Compound	Space group	Method	Atomic volume [A^3/atom]
Au2UTe6	No. 12	r2SCAN+rVV10	30.3
Ti6Cr6Ge3SiSb2	No. 157	DFT-r2SCAN	15.9